First-principles data

formula; symmetry; system; functional; calculated Eg [eV]; measured
orthorhombic In2 Ir1; Fddd; -2.25% uniaxial strain along [100]; HSE; 0.0; -
tetragonal Mo1 Pd1 Ta1 Ti1; P4mm; +4.5% shear strain between [100] and [001]; PBEsol+SOC; 0.0; -
perovskite yttrium scandate; -; +1.5% uniaxial strain along [100]; v2-sregTM; 4.6; YScO3 (phase not stated): band gap 5.8 eV (film, co-sputtered on Ge)
hexagonal Al1 Ga1 S2; P-6m2; -; HSE06+D3; 2.3; -
orthorhombic Nb1 Pt1; Pmma; -; WC+SOC; 0.0; Nb1 Pt1 (phase not stated): band gap 0 eV (a metal, no gap)
tetragonal Ga4 Hf1 Mo1 V1; I-4m2; -; HSE; 0.0; -
tetragonal Cs3 O2 Rb1; P-4m2; -; DFT-LDA; 2.0; -
monoclinic Al1 Bi1 O3; C2/m; +2% biaxial strain in the (001) plane; r²SCAN; 2.9; -
Lu4AsTe3; Cmmm; at 1.5 GPa; HSE12s; 0.0; -
tetragonal Al1 As1 In4 Sb4; I-4m2; -; HSE; 0.5; -
tetragonal Mn3 Ta1 Zr2; P4/mmm; -; WC; 0.0; -
ScTa2In4; I4/mmm; -; MS-PBEl; 0.0; -
tetragonal Cr5 Mo3; P4/mmm; -; PBEsol+SOC; 0.0; -
monoclinic Bi2 Co1 La4; P2_1/m; -; HSE12; 0.0; -
Ti3Mo3CN5; P3m1; -; GGA-PBEsol; 0.0; -
tetragonal Co1 Pt1; P4/nmm; -; WC; 0.0; Co1 Pt1 (phase not stated): band gap 0 eV (metallic, no gap)